Computed values

reaction WOF<sub>4</sub>* → WF<sub>4</sub>* + O* on Si-terminated tetragonal WSi<sub>2</sub>(112) precovered with 3.2 N(CH<sub>3</sub>)<sub>2</sub> per nm², 1.24 nm² cell; rev-vdW-DF2 (remark: this method missed its lab check on clean surfaces' barriers; the barrier may be too high, as the path starts above the reactants' lowest state; the surface itself rearranges; a lower path, on which other bonds change too, may exist; only an estimate, as no saddle converged; further bonds break past the saddle); activation barrier from the adsorbed reactant: 0.85 eV
reaction Rh(CH2CHCH2)(CO)2* → Rh(CO)2* + CH2CHCH2* on Si-terminated MnP-type RhSi(011) (axes b < a < c) precovered with 20.2 Rh per nm², 1.58 nm² cell; rev-vdW-DF2 (remark: this method missed its lab check on clean surfaces' barriers; an adsorbed state may be short-lived; it may split as it lands; the surface itself rearranges); activation barrier from the adsorbed reactant: 0.21 eV
ligand-loss step in which adsorbed Al(N(CH<sub>3</sub>)<sub>2</sub>)(EtCp) sheds its N(CH<sub>3</sub>)<sub>2</sub> ligand, which stays adsorbed, leaving Al(EtCp)*, on the RuAl(110) surface terminated by both Al and Ru; optB88-vdW//rev-vdW-DF2 (remark: the same calculation in rev-vdW-DF2 missed its lab check; an adsorbate's ring lies on the surface, and has nearly left its metal); activation barrier from the adsorbed reactant: 0.90 eV
scission of surface-bound Ti(CH<sub>3</sub>)Cl<sub>3</sub> into surface-bound TiCl<sub>3</sub> and CH<sub>3</sub> on the Si/Ti termination of Ti<sub>5</sub>Si<sub>3</sub>(0001); RPBE//rev-vdW-DF2 (remark: the program warned about an electronic state; a stray imaginary mode, so a lower structure may lie near; it probably has a faster way to split); activation barrier from the adsorbed reactant: 0.58 eV
surface reaction CH<sub>2</sub>N* → HCN* + H* on aluminum-terminated D023-ZrAl<sub>3</sub>(110); RPBE//rev-vdW-DF2; activation barrier from the adsorbed reactant: 1.38 eV
the reaction CH3CH2CH2CH* → CH3CH2CH2C* + H* on Rh(100); RPBE//rev-vdW-DF2; activation barrier from the adsorbed reactant: 0.08 eV
reaction Cu(P(CH3)3)(Cp)* → Cu(P(CH3)3)* + (Cp)* on Al-terminated θ-CuAl2(001) precovered with 2.7 CH3CH(CH2)CH3 per nm², 1.83 nm² cell; r²SCAN+rVV10//rev-vdW-DF2 (remark: the same calculation in rev-vdW-DF2 missed its lab check on clean surfaces' barriers; the surface itself rearranges; a bond is so stretched that an adsorbate may be little more than its pieces; the layer rearranges into a higher form than its reference, and a lower one may exist; the saddle has no imaginary mode on a rigid slab; the search may have missed a lower arrangement of the layer); activation barrier from the adsorbed reactant: 0.27 eV
reaction Ni(iPr-amd)2* → Ni(iPr-amd)* + iPr-amd* on Ni/Si-terminated NiSi(111) precovered with 0.6 iPr-amd per nm², 1.54 nm² cell, iPr-amd: N,N'-diisopropylacetamidinate; r²SCAN+rVV10//rev-vdW-DF2 (remark: the same calculation in rev-vdW-DF2 missed its lab check on clean surfaces' barriers; the surface itself rearranges; the layer rearranges into a higher form than its reference, and a lower one may exist; DFT didn't follow the whole path); activation barrier from the adsorbed reactant: 1.27 eV; energy of the transition state relative to the gas-phase reactant: -1.38 eV